Task: estimate the DFT-PBEsol result for the coincidence interface of Rh(111) with N-terminated WC-type TaN(0001) (matched at 16:13 surface cells, rotated by 13.9°, TaN strained by 1.5% and 1.5%) (remark: not checked against measurements; an idealized interface).
Answer: cleavage energy within the Rh, with the interfacial Rh layer remaining attached 4.81 J/m²

Task: estimate the r²SCAN+rVV10 result for the coincidence interface of Rh(111) with O-terminated α-quartz SiO2(0001) (matched at 13:4 surface cells, rotated by 13.9°, SiO2 strained by -1.5% and -1.5%) (remark: not checked against measurements; an idealized interface; the bare oxygen-rich face may have a lower form; its electronic or magnetic state is unsure; the clean interface may be only metastable).
Answer: cleavage energy within the Rh, with the interfacial Rh layer remaining attached 5.44 J/m²

Task: estimate the DFT-r2SCAN result for the coincidence interface of Rh(111) with Al-terminated α-Al2O3(0001) (matched at 3:1 surface cells, rotated by 30°, Al2O3 strained by -2.2% and -2.2%) (remark: not checked against measurements; an idealized interface).
Answer: cleavage energy within the Rh, with the interfacial Rh layer remaining attached 4.58 J/m²